DFT results

Crystal & Space group & Method & Remark & Enthalpy of mixing ΔH$_{mix}$ from the P4/mmm end members Sr$_6$SnGeO$_2$ and Ca$_6$SnGeO$_2$ [meV per atom] \\
\hline
ordered Sr$_{0.5}$Ca$_{2.5}$Sn$_{0.5}$Ge$_{0.5}$O & Amm2 & DFT-PBE & doubtful: it includes the strain energy of another functional's geometry & 9.029 \\
ordered SrCa$_2$Sn$_{0.5}$Ge$_{0.5}$O & Cmmm & DFT-r2SCAN & doubtful: it includes the strain energy of another functional's geometry & 24.15 \\